When Pr12Ni6Ge in #204 is calculated with DFT-r2SCAN, the r2SCAN square-wire resistivity ρ (w = 8 nm, T = 300 K) is 277.4 μΩ-cm. When Cs4Ti3S14 in #15 is calculated with Boltzmann transport with scattering in proportion to the density of states (r2SCAN's bands fitted to HSE06's, with spin-orbit coupling), the n-type Seebeck coefficient S (n = 10²¹ cm⁻³, T = 600 K, τ⁻¹ ∝ DOS) is -102 μV K⁻¹ and the thermoelectric power for 10²¹ holes/cm³ at 600 K assuming a relaxation time inversely proportional to the density of states is 34 μV K⁻¹.